amorphous InGaZnO4 (cooled at 3 K/ps), O atom (bonded to 1 In and 2 Ga; 2.55 Å from the defect) at an O vacancy holding two H (charge 0; as two H on metals; the missing O was bonded to 2 In, 1 Ga and 1 Zn; nearest metals Ga at 1.7 Å, Zn at 2.0 Å, In at 2.2 Å, In at 2.6 Å and Zn at 3.3 Å); r²SCAN (remark: not checked against measurements; a learned potential made the glass; with the core hole its sign may differ); O 1s binding energy shift in the initial-state approximation, relative to the O mean in the pristine film -0.24 eV; ΔE_B(O 1s, initial state) with respect to the same site in the defect-free cell -0.07 eV